First-principles data

HSE06 gives tetragonal SnScMg2 in P4/mmm, #123 (P = 4 GPa) a frequency of the lowest Γ-point optical mode (negative values denote imaginary frequencies) of 157.2 cm^-1.
PBEsol predicts that monoclinic ordered Al0.5In0.5P0.25As0.75 in C2/m, #12 ((001)-plane biaxial strain: +3.6%, cell clamped out of plane) (remark: without LO-TO splitting) has a top zone-centre optical mode of 225 cm^-1.
PBEsol gives tetragonal LiRbO in P4/nmm, #129 a bulk modulus B of 10 GPa.
PET-OMAD-S (machine-learned potential) gives orthorhombic Zn2AsN3 in Cmc21, #36 a G_VRH of 75.91 GPa, a Young's modulus (Voigt–Reuss–Hill average) of 196.4 GPa, a Poisson's ratio (Hill) of 0.294, a longitudinal sound speed in the polycrystalline material of 6.627 km s⁻¹, a transverse acoustic velocity v_T in polycrystalline form of 3.582 km s⁻¹ and a θ_D from elastic constants of 526.0 K.
r²SCAN predicts that Ag2GaInS4 in I-4 has a formation energy from the elements of -0.61 eV atom⁻¹.
PBEsol gives Nb2Si in I4/mcm (on the lattice of Mo2Si) a basal-plane resistivity due to electron-phonon scattering at 300 K of 37.42 micro-ohm cm, a phonon-limited resistivity along the c axis at 300 K of 20.53 micro-ohm cm, an electron-phonon coupling constant λ of 0.440 and an electronic mean free path at T = 300 K of 4.957 nm.
AM05 gives cubic ZnSrBa in F-43m, #216 a formation energy from the elements of 0.05 eV atom⁻¹.
HSE06 gives NbZn6Sn in P4/mmm a D(E) averaged from about 0.2 eV below to about 0.2 eV above E_F of 0.321 states/eV per atom.
LDA predicts that KNaCa2F2Br4 in Amm2 (remark: doubtful) has a directionally averaged hole effective mass (harmonic mean) of 3.799 mₑ.
rVV10 gives trigonal ordered Sn0.8Si0.2S0.8Se1.2 in P3m1, #156 (remark: without LO-TO splitting) a top zone-centre optical mode of 405 cm^-1.
r²SCAN gives monoclinic PbO2 in C2/m, #12 a unit-cell parameter a of 15.59 Å, a unit-cell parameter b of 3.396 Å, a lattice parameter c of 5.021 Å, a volumetric mass density of 9.005 g/cm^3, an average nearest-neighbor distance of 2.164 Å and a lattice parameter β (conventional cell) of 95.06 °. In the lab, PbO2 (plattnerite, P42/mnm) shows a density of 9.63 g/cm³ (calculated from X-ray cell).
r²SCAN predicts that rhombohedral NiPtGe2Si2 in R-3m, #166 (remark: without LO-TO splitting) has a top zone-centre optical mode of 300 cm^-1.